DFT results

Formula	System	Functional	Remark	Result
amorphous InGaZnO4 quenched at 3 K/ps	O atom (bonded to 2 In, 1 Ga and 1 Zn; 3.45 Å from the defect) at an O vacancy (charge +2; the missing O was bonded to 2 In and 1 Ga; nearest metals In at 2.0 Å, Ga at 2.1 Å, Ga at 2.5 Å, In at 2.7 Å and Ga at 3.3 Å)	r2SCAN meta-GGA	such values missed their lab check; a learned potential made the glass	nuclear quadrupole coupling constant C_Q of ¹⁷O -1.81 MHz; quadrupolar asymmetry parameter ηQ 0.49
amorphous In-Ga-Zn-O (In:Ga:Zn = 2:1:1)	O atom (bonded to 1 In, 1 Ga and 1 Zn at 1.85 to 2.21 Å), defect-free, quenched sample 8	LAK on r2SCAN geometries	such values missed their lab check; a learned potential made the glass	nuclear quadrupole coupling constant C_Q of ¹⁷O 2.23 MHz
amorphous In-Ga-Zn-O (In:Ga:Zn = 3:1:2)	O atom (bonded to 3 In and 1 Zn; to 2 In and 1 Zn without the defect; 2.74 Å from the defect) at interstitial H (charge +1; as a hydroxyl; nearest metals Zn at 2.5 Å, In at 2.5 Å, In at 2.8 Å, In at 2.9 Å and Ga at 2.9 Å)	r2SCAN meta-GGA	such values missed their lab check; a learned potential made the glass; the sign means little, as η is near 1	nuclear quadrupole coupling constant C_Q of ¹⁷O 3.27 MHz; quadrupolar asymmetry parameter ηQ 0.98
amorphous In-Ga-Zn oxide (In:Ga:Zn = 5:1:6)	O atom (bonded to 1 In and 3 Zn at 2.01 to 2.21 Å), defect-free, quenched sample 7	r2SCAN with semicore states	such values missed their lab check; a learned potential made the glass	nuclear quadrupole coupling constant C_Q of ¹⁷O -1.93 MHz
amorphous In-Ga-Zn-O (In:Ga:Zn = 3:1:1)	O atom (bonded to 3 In and 1 Ga; 3.89 Å from the defect) at interstitial H (charge -1; as a hydroxyl; nearest metals In at 2.3 Å, Zn at 2.3 Å, Zn at 2.6 Å, In at 2.7 Å and In at 2.8 Å)	r2SCAN meta-GGA	such values missed their lab check; a learned potential made the glass; it may ionize in a larger cell; metals trap two of the electrons, and in HSE06 such forms are almost never as stable as charge +1	nuclear quadrupole coupling constant C_Q of ¹⁷O 2.21 MHz; quadrupolar asymmetry parameter ηQ 0.13
amorphous In-Ga mixed oxide with a molar In-to-Ga ratio of 1:1	O atom (bonded to 2 In and 1 Ga; 3.35 Å from the defect) at an O vacancy (charge 0; the missing O was bonded to 1 In and 2 Ga; nearest metals In at 1.5 Å, Ga at 1.8 Å, Ga at 2.5 Å, Ga at 3.0 Å and Ga at 3.6 Å)	LAK on r2SCAN geometries	such values missed their lab check; a learned potential made the glass	nuclear quadrupole coupling constant C_Q of ¹⁷O 3.96 MHz
amorphous In-Ga-Zn-O (In:Ga:Zn = 1:4:1)	O atom (bonded to 1 In and 2 Ga; 3.70 Å from the defect) at an O vacancy (charge 0; the missing O was bonded to 3 Ga; nearest metals Ga at 1.5 Å, Ga at 1.7 Å, Ga at 2.5 Å, Ga at 3.3 Å and Ga at 3.5 Å)	HSE06 on r2SCAN geometries	such values missed their lab check; a learned potential made the glass	nuclear quadrupole coupling constant C_Q of ¹⁷O 5.04 MHz
amorphous In-Zn oxide (In:Zn = 1:2)	O atom (bonded to 1 In and 3 Zn at 1.98 to 2.17 Å), defect-free, quenched sample 7	LAK on r2SCAN geometries	such values missed their lab check; a learned potential made the glass; the sign means little, as η is near 1	nuclear quadrupole coupling constant C_Q of ¹⁷O -2.86 MHz
amorphous In-Ga-Zn-O (In:Ga:Zn = 3:2:1)	O atom (bonded to 2 Ga and 1 Zn; 3.22 Å from the defect) at an O vacancy (charge 0; the missing O was bonded to 1 In, 1 Ga and 1 Zn; nearest metals Zn at 1.5 Å, Ga at 1.7 Å, In at 2.5 Å, In at 3.1 Å and Ga at 3.4 Å)	LAK on r2SCAN geometries	such values missed their lab check; a learned potential made the glass	nuclear quadrupole coupling constant C_Q of ¹⁷O 3.88 MHz
amorphous In-Ga-Zn-O (In:Ga:Zn = 2:1:3)	O atom (bonded to 1 In, 1 Ga and 2 Zn; 2.44 Å from the defect) at an O vacancy holding two H (charge 0; as two H on metals; the missing O was bonded to 3 In and 1 Zn; nearest metals In at 2.0 Å, In at 2.1 Å, Zn at 2.5 Å, In at 2.6 Å and Zn at 3.2 Å)	r2SCAN meta-GGA	such values missed their lab check; a learned potential made the glass	nuclear quadrupole coupling constant C_Q of ¹⁷O 1.82 MHz; quadrupolar asymmetry parameter ηQ 0.86
amorphous Ga-Zn mixed oxide with a molar Ga-to-Zn ratio of 1:1	O atom (of a hydroxyl; neighbours Zn at 1.99 Å (which has 4 O), Zn at 2.01 Å (4 O), Zn at 2.04 Å (4 O); H at 1.028 Å; 1.03 Å from the defect) at interstitial H (charge -1; as a hydroxyl; nearest metals Zn at 2.2 Å, Zn at 2.3 Å, Zn at 2.4 Å, Zn at 2.5 Å and Zn at 2.8 Å)	LAK on r2SCAN geometries	such values missed their lab check; a learned potential made the glass; metals trap two of the electrons; includes a lasting rearrangement of the glass	nuclear quadrupole coupling constant C_Q of ¹⁷O -3.08 MHz; quadrupolar asymmetry parameter ηQ 0.75
amorphous In-Zn mixed oxide with a molar In-to-Zn ratio of 5:1	O atom (bonded to 4 In; 3.48 Å from the defect) at interstitial H (charge +1; as a hydroxyl; nearest metals In at 2.6 Å, In at 2.7 Å, In at 2.8 Å, In at 2.9 Å and In at 3.0 Å)	HSE06 on r2SCAN geometries	such values missed their lab check; a learned potential made the glass; the sign means little, as η is near 1	nuclear quadrupole coupling constant C_Q of ¹⁷O -2.15 MHz
amorphous In-Ga-Zn oxide (In:Ga:Zn = 10:1:1)	O atom (bonded to 4 In at 2.12 to 2.30 Å), defect-free, quenched sample 6	LAK on r2SCAN geometries	such values missed their lab check; a learned potential made the glass	nuclear quadrupole coupling constant C_Q of ¹⁷O -1.49 MHz
amorphous In-Ga mixed oxide with a molar In-to-Ga ratio of 1:5	O atom (bonded to 3 Ga; 3.00 Å from the defect) at interstitial H (charge +1; as a hydroxyl; nearest metals Ga at 2.4 Å, Ga at 2.5 Å, Ga at 2.6 Å, Ga at 3.0 Å and Ga at 3.4 Å)	r2SCAN meta-GGA	such values missed their lab check; a learned potential made the glass	nuclear quadrupole coupling constant C_Q of ¹⁷O 4.10 MHz; quadrupolar asymmetry parameter ηQ 0.63
amorphous In-Zn mixed oxide with a molar In-to-Zn ratio of 2:1	O atom (bonded to 3 In at 2.08 to 2.18 Å), defect-free, quenched sample 8	LAK on r2SCAN geometries	such values missed their lab check; a learned potential made the glass	nuclear quadrupole coupling constant C_Q of ¹⁷O 2.83 MHz
amorphous In-Ga-Zn-O (In:Ga:Zn = 4:2:3)	O atom (neighbours In at 2.09 Å (which has 6 O), In at 2.10 Å (5 O), In at 2.22 Å (5 O); 2.62 Å from the defect) at an O vacancy holding one H (charge -1; as H on metal; the missing O was bonded to 3 In and 1 Zn; nearest metals In at 2.0 Å, In at 2.0 Å, Zn at 2.3 Å, In at 2.7 Å and Zn at 3.2 Å)	HSE06 on r2SCAN geometries	such values missed their lab check; a learned potential made the glass; it may ionize in a larger cell; metals trap two of the electrons, and in HSE06 such forms are almost never as stable as charge +1; the sign means little, as η is near 1	nuclear quadrupole coupling constant C_Q of ¹⁷O -3.94 MHz; quadrupolar asymmetry parameter ηQ 0.98